Q: What does ωB97M-V/C-PCM//B3LYP-D4 give for the aqueous cleavage of the Si-C bond of Si(OH)3-CH3 (a cluster model of a low-k organosilicate) by HF2⁻ (4 further explicit waters, etchant at 1 mol/L, associative path) (remark: this method missed its lab check; the change with temperature is unreliable)?
A: The per-bond log10 TST rate (rate in s⁻¹) for 1 M etchant at T = 80 °C is -11.3.

Q: What does ωB97M-V/C-PCM//B3LYP-D4 give for the reaction of HF with Al(OH)2(H2O)–NH2 (model compound for AlN) that cleaves the Al–N linkage in aqueous solution (3 extra explicit H2O, [etchant] = 1 M, incoming ligand coordinates to the metal first) (remark: this method missed its lab check; the change with temperature is unreliable; the metal has fewer neighbors than in many solids, so may react far more easily than its film; the metal may hold too few waters; ωB97M-V's barriers on metals are below measured ones)?
A: The per-bond log10 TST rate (rate in s⁻¹) for 1 M etchant at T = 80 °C is 8.3.

Q: What does ωB97M-V/C-PCM//B3LYP-D4 give for the F⁻-mediated oxidation of the Si-Si linkage of cluster SiH2(OH)-SiH3 (silicon model) by H2O2 in H2O (3 extra explicit H2O, preassociated etchant at 1 mol/L, multistep oxidation) (remark: this method missed its lab check; the change with temperature is unreliable)?
A: The lg(k/s⁻¹) per bond from Eyring theory at 80 °C and c(preassociated etchant) = 1 mol/L is 3.7.

Task: estimate the ωB97M-V/C-PCM//B3LYP-D4 result for H2O2 attack on the Ge-O bond of Ge(OH)3-OH in water, with the O-O bond of H2O2 kept intact (extra explicit waters: 3, etchant: 1 M, mechanism: associative) (remark: this method missed its lab check; the change with temperature is unreliable).
Answer: per-bond log10 TST rate (rate in s⁻¹) for 1 M etchant at T = 80 °C 3.4

Q: What does r2SCAN-D4/SMD//B3LYP-D4 give for the aqueous cleavage of the Si-O bond of Si(CH3)2-O in the ring Si(CH3)2O(SiH2O) (a cluster model of a low-k organosilicate) by acid hydrolysis with H3O⁺ (3 further explicit waters, etchant at 1 mol/L, associative path) (remark: this method missed its lab check; the change with temperature is unreliable; probably too high, as the hydronium must stay beside the bond)?
A: The per-bond log10 TST rate (rate in s⁻¹) for 1 M etchant at T = 80 °C is 4.3 and the per-bond log10 TST rate (rate in s⁻¹) for 1 M etchant at T = 160 °C is 4.3.

Task: estimate the r2SCAN-D4/SMD//B3LYP-D4 result for the aqueous oxidation of the Ge-Ge bond of Ge(GeH3)(SiH3)(OH)-GeH3 (a cluster model of SiGe) by H2O2 (3 further explicit waters, etchant at 1 mol/L, one-step oxidation) (remark: this method missed its lab check; the change with temperature is unreliable; another saddle is lower in this method; a lower path may exist; ωB97M-V's barriers for Ge and SiGe are far above those from measured etch rates).
Answer: per-bond log10 TST rate (rate in s⁻¹) for 1 M etchant at T = 80 °C -4.7

Task: estimate the LC-ωPBE-D3(BJ)/SMD//B3LYP-D4 result for the aqueous cleavage of the Al-Sb bond of AlCl2(H2O)-SbH2 (a cluster model of AlSb) by OH⁻ (3 further explicit waters, etchant at 1 mol/L, hydrolysis) (remark: this method missed its lab check; the change with temperature is unreliable; the metal has fewer neighbors than in many solids, so may react far more easily than its film; the metal may hold too few waters; ωB97M-V's barriers on metals are below measured ones).
Answer: per-bond log10 TST rate (rate in s⁻¹) for 1 M etchant at T = 80 °C 8.3

Q: What does PBE0-D3(BJ)/SMD//B3LYP-D4 give for the reaction of HF with Si(OH)2F–OSi(OH)3 (model compound for SiO2) that cleaves the Si–O linkage in aqueous solution (1 explicit waters beyond the reactants, c(etchant) = 1 mol/L, associative) (remark: this method missed its lab check; the change with temperature is unreliable)?
A: The per-bond log10 TST rate (rate in s⁻¹) for 1 M etchant at T = 80 °C is 3.1.

Task: estimate the LC-ωPBE-D3(BJ)/SMD//B3LYP-D4 result for the aqueous Si–Ge oxidation reaction between H2O2 and the SiH2(GeH3)–GeH3 molecular cluster model of SiGe (with 1 more explicit water and 1 M etchant, oxidation in one step) (remark: this method missed its lab check; the change with temperature is unreliable; ωB97M-V's barriers for Ge and SiGe are far above those from measured etch rates).
Answer: per-bond log10 TST rate (rate in s⁻¹) for 1 M etchant at T = 80 °C -10.6

Task: estimate the PBE0-D3(BJ)/SMD//B3LYP-D4 result for the aqueous cleavage of the Zr-O bond of Zr(OH)F2-OZr(OH)3 (a cluster model of ZrO2) by HF2⁻ (3 further explicit waters, etchant at 1 mol/L, a path on which the metal first binds the new group) (remark: this method missed its lab check; the change with temperature is unreliable; the metal has fewer neighbors than in many solids, so may react far more easily than its film; the metal may hold too few waters; ωB97M-V's barriers on metals are below measured ones; forms with a further bridge, which can be much lower, were left out).
Answer: per-bond log10 TST rate (rate in s⁻¹) for 1 M etchant at T = 80 °C 6.0

Q: What does r2SCAN-D4/SMD//B3LYP-D4 give for rupture of the silicon–oxygen bond of the low-k organosilicate model compound Si(CH3)(OH)2-OSiH3 by the HF2⁻ anion in an aqueous medium (no additional explicit waters, 1 M etchant, associative pathway) (remark: this method missed its lab check; the change with temperature is unreliable; with so few waters the barrier may be far off)?
A: The per-bond log10 TST rate (rate in s⁻¹) for 1 M etchant at T = 80 °C is 5.5.

Task: estimate the r2SCAN-D4/SMD//B3LYP-D4 result for rupture of the Si–Ge linkage of Si(GeH3)(OH)2-GeH3 (a molecular model of SiGe) on attack by HF together with HCl in water (explicit solvation by 3 extra waters, 1 molar etchant in preassociated form, associative channel) (remark: this method missed its lab check; the change with temperature is unreliable; ωB97M-V's barriers for Ge and SiGe are far above those from measured etch rates).
Answer: lg(k/s⁻¹) per bond from Eyring theory at 80 °C and c(preassociated etchant) = 1 mol/L 0.6